{"formula": "wurtzite GaN with Zn on 8.33% of the cation sites and Zr on 8.33% of the cation sites", "case": "(0001) film at +2% biaxial strain, one quasi-random Ga40Zn4Zr4N48 cell", "xc": "LDA", "remark": "the same calculation in r2SCAN+rVV10 missed its lab check", "ε_xx^∞ (x ⊥ c)": 6.27, "high-frequency dielectric constant parallel to the c axis": 6.41}
{"formula": "Na-doped wurtzite ZnO with 8.33% cation substitution and compensating O vacancies on 4.17% of O sites", "case": "unstressed, disorder represented by a single Zn44Na4O46 quasirandom cell", "xc": "r²SCAN", "remark": "the same calculation in r2SCAN+rVV10 missed its lab check", "ε_xx^∞ (x ⊥ c)": 4.24, "high-frequency dielectric constant parallel to the c axis": 4.31}
{"formula": "Cd-doped wurtzite ZnO with Cd on 25% of cation sites", "case": "(0001) thin film under -3% biaxial strain, one quasirandom Zn36Cd12O48 supercell", "xc": "r²SCAN", "remark": "the same calculation in r2SCAN+rVV10 missed its lab check", "ε_xx^∞ (x ⊥ c)": 4.96, "high-frequency dielectric constant parallel to the c axis": 5.18}
{"formula": "w-Zn0.67Mg0.33O with 4.17% La and 2.08% compensating vacancies on the cation sublattice", "case": "unstressed, disorder represented by a single Zn29Mg16La2O48 quasirandom cell", "xc": "HSE06", "remark": "the same calculation in r2SCAN+rVV10 missed its lab check", "ε_xx^∞ (x ⊥ c)": 3.35, "high-frequency dielectric constant parallel to the c axis": 3.40}
{"formula": "wurtzite GaN with 8.33% Li and 16.7% Zr on the cation sublattice", "case": "unstressed, disorder represented by a single Ga36Zr8Li4N48 quasirandom cell", "xc": "r²SCAN", "remark": "the same calculation in r2SCAN+rVV10 missed its lab check", "ε_xx^∞ (x ⊥ c)": 5.82, "high-frequency dielectric constant parallel to the c axis": 5.97}
{"formula": "wurtzite GaN with 16.7% Mg and 16.7% Ti on the cation sublattice", "case": "(0001) thin film under +2% biaxial strain, one quasirandom Ga32Mg8Ti8N48 supercell", "xc": "r²SCAN", "remark": "the same calculation in r2SCAN+rVV10 missed its lab check", "ε_xx^∞ (x ⊥ c)": 5.88, "high-frequency dielectric constant parallel to the c axis": 6.06}
{"formula": "wurtzite AlN with Fe on 25% of the cation sites", "case": "stress-free, one quasi-random Al36Fe12N48 cell", "xc": "r²SCAN", "remark": "the same calculation in r2SCAN+rVV10 missed its lab check; an electronic state is unsure", "ε_xx^∞ (x ⊥ c)": 5.25, "high-frequency dielectric constant parallel to the c axis": 5.58}